First-principles data

hybrid DFT (HSE06) gives oxygen vacancy in amorphous In–W–O (In:W = 5:1) (remark: a learned potential made the glass; probably too shallow; leaves out levels buried in the valence band) a site-to-site standard deviation of the filled Kohn-Sham defect level, q = 0 of 0.38 eV.

r2SCAN ΔSCF gives an O atom (of a hydroxyl; neighbours Zn at 2.01 Å (which has 4 O), Zn at 2.05 Å (4 O), Zn at 2.16 Å (4 O); H at 1.002 Å; 1.0 Å from the defect) at interstitial H (charge +1; as a hydroxyl; nearest metals Zn at 2.3 Å, Zn at 2.3 Å, Zn at 2.4 Å, Zn at 2.6 Å and Zn at 2.9 Å) in amorphous gallium zinc oxide with an atomic Ga:Zn ratio of 1:5 (remark: a learned potential made the glass; without the cell's charged background, about 0.2 eV higher per unit of positive charge) a ΔBE(O 1s) relative to the O mean in the defect-free film of 1.39 eV.

rev-vdW-DF2 gives Zr at the coherent Cu(111)/bilayer h-BN interface (A = 0.66 nm² per solute, coincidence lattice of 1:1 surface meshes, azimuthal rotation 0°, BN strained by 0.7% and 0.7%) (remark: the same calculation in r2SCAN missed its lab check; an idealized interface, with no sites tried inside the BN) a Rice-Wang strengthening energy per solute atom (positive = strengthening, negative = embrittling), solute remaining on the Cu surface of 0.24 eV.

r2SCAN+rVV10//rev-vdW-DF2 gives the reaction Al(CH3)2Cl* → Al(CH3)2* + Cl* on Al-terminated γ-TiAl(110) precovered with 8.8 CH3 per nm² (1.37 nm² cell) (remark: the same calculation in rev-vdW-DF2 missed its lab check on clean surfaces' barriers; the layer has a lower arrangement that the search missed; the barrier may be too high, as the path starts above the reactants' lowest state; the saddle has no imaginary mode on a rigid slab; the surface itself rearranges; counts from the reactant's rearranged layer; the top may be too high, as its layer is in a higher form than the reactant's; the search may have missed a lower arrangement of the layer; may include a further rebuilding of the surface; the layer is metastable; the slab's lower magnetic state isn't used) an energy of the activated complex relative to the reactant in the gas phase of 0.71 eV.

HSE06 ΔSCF on r2SCAN+rVV10 geometries predicts that an O atom (in C5CrO5; bonded to C; 2.4 Å above the adsorbate-free surface's top heavy atom; one of 4 alike) of the adsorbed product of the step Cr(CO)6 → Cr(CO)5* + CO on β-Si3N4(0001) (6.0 NH2/nm², 6.0 NH/nm²) (coverage = 0.67/nm2) (remark: its lab check passed, but had no case like this; the product may have lower forms; less sure, as electrons probably drifted into a level that the hole pulls down) has an O 1s binding energy (referenced to the vacuum level of the adsorbate-free surface, calibrated to one measured line) of 537.31 eV.

HSE06 ΔSCF on r2SCAN+rVV10 geometries gives a Br atom (bonded to Zn of the surface; accepting 2 H bonds from S) of reacted HBr (split into Br (on Zn) and H (on S)) on zb-ZnS(110) with one H2S per outermost Zn, 1/3 dissociated into SH + H (coverage = 0.82/nm2) (remark: not checked against measurements; the surface is metastable, as it has a lower form; other products may be lower) a Br 3d5/2 XPS chemical shift referenced to the Br atom bonded to H in the free HBr molecule of -4.12 eV.

binary-encounter-Bethe (BEB) theory on G0W0 levels//ωB97X-D3(BJ) predicts that gaseous ScEt3 (name: triethylscandium) (remark: not checked against measurements) has a total EI cross section (10 eV) of 1.07 Å², a total EI cross section (12 eV) of 2.21 Å², a total EI cross section (15 eV) of 4.82 Å², a total EI cross section (20 eV) of 10.2 Å², a total EI cross section (30 eV) of 17.5 Å² and a total EI cross section (50 eV) of 22.9 Å².

LDA on PBEsol geometries predicts that a-Ni54Al36O10 (from a melt-quench simulation) (remark: its elements have begun to separate, so it may depend on the cell's size; a learned potential made the glass) has a DOS at EF of 0.56 states/(eV atom).

HSE06 + a hydrogenic model with r2SCAN's band mass gives Br on S's site in wurtzite CdS (P63mc) (remark: this method missed its lab check) a (+/0) defect level above the top of the valence band of 2.20 eV and a (+/0) defect level below the bottom of the conduction band of 0.03 eV. In the lab, CdS (P63mc) shows a defect level below the conduction band of 32.5 meV (for Br, donor, S site) and a defect level below the conduction band of 0.03 eV (for Br, donor, S site).

harmonic transition-state theory on optB88-vdW//rev-vdW-DF2 predicts that the surface reaction SiCl3N(CH3)2_ads → SiCl2N(CH3)2_ads + Cl_ads on tetragonal MoSi2(110) terminated by both Mo and Si atoms (remark: the same calculation in rev-vdW-DF2 missed its lab check on barriers; no saddle was found on the path) has a log10 k_fwd (s⁻¹) at 200 °C of 13.0, a log10 k_fwd (s⁻¹) at 300 °C of 13.0, a log10 k_fwd (s⁻¹) at 400 °C of 13.1, a log₁₀(k_−1/s⁻¹), reverse step, per site with θ = 1 for each reacting adsorbate, T = 300 °C of 6.8 and a log10 of the probability of reaction per surface impingement from the gas at 300 °C of 0.0.

rev-vdW-DF2//r2SCAN+rVV10 predicts that the reaction O-H* + O-GaMe2* → (O)2GaMe* + CH4 (later ligand exchange; following O-H* + GaMe3 → O-GaMe2* + CH4; the grafted Ga is bonded to two O of the surface) on amorphous InGaZnO4 with 6.9 OH per nm² (1.16 nm² cell) (remark: r2SCAN+rVV10 missed its lab check on barriers; one patch of a glass that a learned potential made; other bonds change too; the ligand first passes to the surface, so it's no direct exchange) has a ΔE‡ (largest minimum-to-saddle-point energy rise) of 1.41 eV and a reverse activation energy, taken as the largest rise from a minimum to a saddle point of 1.09 eV.

r2SCAN+rVV10 predicts that the reaction Si-O + HBr → Si-Br + H-O of one molecule with one Si-O bond in a-MgSiO3 (minimum from a search over such bonds) (remark: barely checked against measurements; a learned potential made the glass; probably about 0.2 eV too low, to judge by coupled cluster on molecules; the search is unsure in glasses with a metal; the molecule may have easier ways to react; a higher saddle may lie on the way) has a ΔE‡ (relative to the separated gas molecule and glass) of 1.06 eV.

hybrid DFT (HSE06) predicts that oxygen vacancy in amorphous Ga–Sn–O (Ga:Sn = 1:1) (average over 5 sites, each O site surrounded by 1 Ga + 2 Sn) (remark: a learned potential made the glass; probably too shallow; leaves out levels buried in the valence band; some of its traps are shallow in r2SCAN, and may ionise in a larger cell) has a filled Kohn-Sham defect level relative to the conduction band minimum, charge 0 of -1.85 eV.

DD-PBE0 on HSE06 geometries predicts that Na on Mg's site next to Ti on Mg's site in MgO (Fm-3m) (charge 0, spin 1/2, about Cs symmetry, nucleus: Ti with 6 O at 1.98 to 2.12 Å, part of the defect and with the most spin) has an integrated spin magnetization in the atom's Voronoi volume of 0.895 electrons.

TASK on r2SCAN+rVV10 geometries predicts that a short-circuited metal/ferroelectric/metal stack of wurtzite Al0.67Sc0.33N (0001) on Mo(110), topped by W(110) (8 cation planes thick, ordered alloy with zigzag chains of the rarer cation, bcc Mo and bcc W strained to fit the film, abrupt single-domain model, polarized away from the top interface) (remark: not checked against measurements) has an Ez in the film (+z along the out-of-plane polarization) of 2.7 MV/cm.

DFT (r2SCAN) gives substitutional Zn on an Hf site near the amorphous HfO2/amorphous InGaZn4O7 interface (1.9 Å into amorphous HfO2 from interface 2, site bonded to 8 O, EF at the VBM of amorphous InGaZn4O7, vs hcp Zn and hcp Hf) (remark: one site in one model; a charge may be bound only by the small cell; not checked against measurements) a defect formation energy E_f for q = -1 of 10.17 eV.